Computed values

[DFT-HSE06] BaAgBiTe3(010) [P2_1/m], 4.5 Å slab: mean distance to the nearest neighbour = 2.916 Å, distance between the film's outermost nuclei = 3.346 Å, shortest distance between two atoms = 2.797 Å
[DFT-HSE06] β-CaB2H8 [P4_2/m], neutral H interstitial, cell size N_atoms = 44: calculated widest gap near the Fermi level = 3.692 eV, calculated gap between filled and empty levels = 0.000 eV